PBE+D3 run on SnSi2C3 in Cmc2_1, no. 36 finished: average electron effective mass = 0.34 mₑ
DFT-LDA run on ScInGa2O6 in R3, no. 146 finished: average electron effective mass = 0.31 mₑ
PBE+D3(BJ) run on WMoSe3Te in Pmn2_1, no. 31 (remark: doubtful) finished: average electron effective mass = 0.46 mₑ
DFT (r2SCAN) run on cubic perovskite CsPbBr3 finished: average electron effective mass = 0.23 mₑ
DFT-LDA run on ordered Sn0.5Ge0.5S2 in I4_1/a, no. 88, 2D form, 1 ML finished: average electron effective mass = 0.30 mₑ
DFT-LDA run on CdI2-type MgI2, 2D form, 1 ML finished: average electron effective mass = 0.79 mₑ
r2SCAN+D4 run on spinel MgIn2O4 in Fd-3m finished: average electron effective mass = 0.28 mₑ
DFT-LDA run on 2H-WSSe finished: average electron effective mass = 0.48 mₑ